Simulation summary

alpha-gallium(III) nitride, vacancy-indium pair (VN–InGa), charge 0, spin 1/2, about Cs symmetry, nucleus: Ga with 3 N at 1.95 Å, with the most spin by PBEsol on HSE06 geometries (remark: the isotropic part lacks core polarization) → isotropic ⁶⁹Ga hyperfine coupling a 1076 MHz, axial ⁶⁹Ga hyperfine coupling b (A∥ = a + 2b) 46.4 MHz